First-principles data

compound	space group	system	theory	remark	result
As2 Ba1 Cd1 Sr1	No. 36	-	LC-ωPBE	-	calculated smallest direct gap 5.478 eV
Al1 Ge1 O8 Sc3	No. 8	-	optPBE-vdW	doubtful	hole mass (harmonic mean over directions) 2.077 m_e
Ca2 Pt3 Si1	No. 166	-	HSE06 hybrid DFT	without LO-TO splitting	highest zone-center phonon 262 cm-1
O6 Pt1 Se1 Sr1	No. 149	-	BEEF-vdW	-	elastic Debye temperature 388.4 K
Ba1 O8 P2 Ti1	No. 164	-	MACE-MPA-0 (machine-learned potential)	-	formation energy -2.89 eV/atom
Ti2NbCu	Fm-3m	on the lattice of Ti2NbPd	DFT (PBEsol)	-	electron-phonon coupling constant λ 0.497; electrons' mean free path at 300 K 2.927 nm
Au1 Lu1 Si1	No. 186	-	rSCAN	-	formation energy -0.81 eV/atom
F6 K1 Rb2 Rh1	No. 225	-	PBEsol+DMFT	-	largest lasting moment of a d shell in the paramagnet 0.031 μB; largest instantaneous moment of a d shell 0.792 μB
Pb3Sn2Se2Te3	Imm2	-	r2SCAN meta-GGA	-	hole mass (harmonic mean over directions) 0.080 m_e
Al1 As2 Ga1 In1 Sb1	No. 8	-	r2SCAN meta-GGA	-	volume 26.8 Å³/atom
C1 N3 Ti4	No. 139	lattice fixed to that of Zr4CN3	HSE06 hybrid DFT	-	calculated band gap 0.00 eV
MgLaYAl	F-43m	-	DFT (PBEsol)	-	volume 26.0 Å³/atom